Simulation summary

Compound	Case	Method	Remark	Kinetic energy of the projectile (at 1.1 fs) [eV]	Kinetic energy of the projectile (at 8.3 fs) [eV]	Kinetic energy of the projectile (at 14.9 fs) [eV]	Kinetic energy of the projectile (at 21.4 fs) [eV]	Kinetic energy of the projectile (at 26.1 fs) [eV]	Kinetic energy of the projectile (at 33.5 fs) [eV]
bare W(110)	one impact of a neutral 5 eV F atom, incident along the normal, aimed at a point 0.1 Å from the highest W atom, on a line that passes 0.10 Å from W at the top and 1.48 Å from W 2.1 Å below the top, slab at 0 K, depths below the host's highest atom, negative above it	r2SCAN molecular dynamics	the total energy wasn't well conserved; one trajectory, not a mean	6.87	8.34	9.29	0.12	6.07	6.90